We ran r2SCAN+rVV10 on a lone magnesium adatom on Mg(0001) and found that its minimum adatom–Mg distance in the ground-state adsorption geometry is 3.00 Å, its perpendicular height over the clean surface's highest atom, in the most favorable site is 2.16 Å and its absolute Hirshfeld spin moment of the adatom at its most stable site is 0.19 μB.